{"compound": "ordered Mg0.75Zn0.25O", "space_group": "Cm, No. 8", "system": "F_O, Wyckoff position 2a (0.3, 0, 0.3)", "method": "HSE", "(+/0) thermodynamic transition level above the valence band edge [eV]": 4.21, "donor ionization energy (+/0) [eV]": 0.11}
{"compound": "baddeleyite-type hafnia", "system": "Si_Hf-Va_O pair", "method": "HSE", "remark": "some electrons of Si_Hf–v_O(-4) may be the host's own", "(2-/4-) thermodynamic transition level above the valence band edge [eV]": 5.22, "(2-/4-) thermodynamic transition level below the conduction band edge [eV]": 0.47}
{"compound": "Al5As3S3", "space_group": "Pmm2, No. 25", "system": "Si_Al, Wyckoff position 1a (0, 0, 0)", "method": "r2SCAN with HSE06 band edges", "number of unpaired electrons per defect of charge +1": 0.00, "number of unpaired electrons per defect of charge 0": 1, "number of unpaired electrons per defect of charge -1": 0.00}
{"compound": "ordered BeGe0.5Si0.5P2", "space_group": "I-4, No. 82", "system": "Va_Si", "method": "r2SCAN with HSE06 band edges", "0–0 transition energy for electron capture starting from charge state +1 [eV]": 1.05, "structural relaxation energy after a defect of charge +1 captures an electron [eV]": 0.37, "⟨ħω⟩ (e⁻ capture, initial q = +1) [meV]": 31, "lower bound on the HR factor for electron capture at charge +1": 11.8, "classical NMP barrier (e⁻ capture, initial charge state +1) [eV]": 0.32, "PL band maximum ħω_max for radiative capture of a CBM electron in charge state +1 [eV]": 0.68}